Calculated properties

LAK predicts that a substitutional Li impurity at the Ag site in CuPt-type PtAg (25% Li substitution) has a density of states within about 0.4 eV of the Fermi level of 0.369 states/eV per atom.
GFN1-xTB (tight binding) gives B$_8$P$_3$N$_5$ (space group Cm, no. 8) a Vickers hardness (empirical estimate) of 31.89 GPa, a longitudinal speed of sound in a polycrystal of 13.00 km/s, a transverse speed of sound in a polycrystal of 8.131 km/s and an elastic Debye temperature of 1328 K.
GGA-PBE predicts that the (0001) facet of beta-germanium nitride (space group P6$_3$/m, no. 176) (thickness t = 7.8 Å) has a mean distance to the nearest neighbour of 1.813 Å, a distance between the film's outermost nuclei of 6.905 Å and a shortest distance between two atoms of 1.741 Å.
rSCAN gives Ge$_3$Si$_5$C$_4$ (space group Pm, no. 6) a density of states within about 0.4 eV of the Fermi level of 0.160 states/eV per atom.
r²SCAN gives a neutral In self-interstitial in niobium indium carbide MAX phase (space group P6$_3$/mmc, no. 194) (supercell of 32 atoms) a density of states within about 0.4 eV of the Fermi level of 0.424 states/eV per atom.
HSE predicts that a nanosheet of Sb$_6$SSe$_4$Te$_4$ (remark: doubtful) has an ionization potential of 5.50 eV.
GGA-PBEsol predicts that TiCrSi$_2$ (space group Imm2, no. 44) has a transverse speed of sound in a polycrystal of 4.120 km/s and an elastic Debye temperature of 579.5 K.
PET-OMat-S (machine-learned potential) predicts that the (001) facet of red zinc diphosphide (thickness t = 13.8 Å) has a surface energy of 0.47 J/m2.